At the DFT-HSE06 level, (ClOF$_3$)$_2$(Cl$_2$) (space group P$\bar{1}$, #2) shows a theoretical least direct gap of 3.67 eV.